Q: What does r2SCAN on r2SCAN+rVV10 geometries give for a surface Zr atom (bonded to 6 O, and to O of the adsorbate; 1.3 Å below the adsorbate-free surface's top heavy atom; one of 2 alike) beside reacted acetylacetone (enol) (split into C5H7O2 (on Zr) and H (on O)) on pristine monoclinic ZrO₂(-111) (surface coverage 0.75 nm⁻²) (remark: other products may be lower)?
A: The Bader charge of Zr (ground state) is 2.67 e, the Bader charge of Zr (with the core hole, counting its charge) is 2.71 e and the range of the initial-state Zr 3d5/2 shifts over the like atoms (highest less lowest) is 0.08 eV.